DFT results

Q: What does DD-r2SCAN give for Co(Mg) in MgO (net magnetization 1 μB (q = +2), 0 μB (q = +1)) (remark: the spin is unsure; a lower electronic state was found; such values missed their lab check)?
A: The emission linewidth at 0 K for electron capture by the +2 charge state is 0.66 eV.

Task: estimate the transition-state theory on RPBE//r2SCAN+rVV10 result for the reaction O-H* + SiH3Me → O-SiH2Me* + H2 (first ligand exchange) on hydroxylated α-cristobalite SiO₂(101) (single silanols, 4.9 OH/nm²) (calculated in a cell of 1.63 square nanometers) (remark: r2SCAN+rVV10 missed its lab check on barriers).
Answer: log10 of the reaction rate per free site (s⁻¹) from the gas phase at 1 Torr and 100 °C -22.1, log10 of the reaction rate per free site (s⁻¹) from the gas phase at 1 Torr and 200 °C -17.1, log10 of the reaction rate per free site (s⁻¹) from the gas phase at 1 Torr and 300 °C -13.9 and log10 of the reaction rate per free site (s⁻¹) from the gas phase at 1 Torr and 400 °C -11.6

Task: estimate the r²SCAN result for Bi(B) in ZrB₂ (space group #191).
Answer: Bader charge on Bi -0.79 e, Bi magnetic moment 0 μ_B, relaxation volume 23.1 Å3, minimum Bi-B distance 2.17 angstrom and minimum Bi-Zr distance 2.71 angstrom

Q: What does HSE give for Mn(Si) in zincblende SiC (3C polytype, charge 0, spin 3/2, about Cs symmetry, nucleus: C with 3 Si at 1.85 to 1.89 Å and 1 Mn at 1.97 Å, 1.97 Å from the atom with the most spin)?
A: The ¹³C isotropic hyperfine parameter a_iso is -18.2 MHz, the ¹³C anisotropic hyperfine parameter b (A∥ = a + 2b) is -3.42 MHz, the ∫(ρ↑ − ρ↓) dV over the atom's Voronoi cell is -0.122 electrons, the s-projected spin magnetization within the atom's PAW sphere is -0.011 electrons and the p-projected spin magnetization within the atom's PAW sphere is -0.088 electrons.

Task: estimate the r2SCAN on HSE06 geometries result for Os on Al's site in alpha-Al2O3 (space group R-3c) (charge +3, spin 1, about C1 symmetry, nucleus: Os with 6 O at 1.83 to 1.96 Å, part of the defect and with the most spin).
Answer: ∫(ρ↑ − ρ↓) dV over the atom's Voronoi cell 1.260 electrons

Q: What does r2SCAN ΔSCF give for a Mo atom (bonded to 1 F at 2.14 Å and 9 Mo at 2.64 to 3.15 Å; bonded to the added F; in the electrode's outer plane) at interstitial F (1.7 Å into the amorphous SiO2 from the electrode's outer plane) in a stack of sandwich of non-crystalline SiO₂ between molybdenum (110) slabs enriched in oxygen by 1.8 atoms per nm² (remark: atoms' shifts narrowly missed their lab check; one small model of the interface; the stack has a lower, rebuilt form)?
A: The Mo 3d chemical shift relative to the same atom in the absence of the defect is 0.26 eV.

Task: estimate the HSE06-D3(BJ)//r2SCAN+rVV10 result for the ligand transfer F* + AlH(CH3)2 → H* + AlF(CH3)2, which hands H to a top Ga atom (originally bonded to 5 F) on fivefold-coordinated site on GaF₃(011̄2) (simulation cell with a 2.01 nm² cross-section parallel to the surface) (remark: not checked against measurements).
Answer: reactant adsorption energy before reaction (negative means binding) -2.73 eV, net reaction energy including product desorption, relative to the separated reactants -0.69 eV, energy of the adsorbed product state with respect to the separated reactants -2.97 eV and reaction energy of the product desorption step 2.29 eV

Task: estimate the rev-vdW-DF2 result for subsurface interstitial F under the Co/Si-terminated CoSi(100) surface (the most weakly bound atom of an adsorbed layer of 5.1 F atoms/nm² (4 per cell), with the others left on the surface, most stable site up to 2.15 Å deep).
Answer: maximum displacement d_max of any host atom in response to all F in the supercell 1.01 angstrom and total host strain energy E_strain from all F atoms in the cell 2.26 eV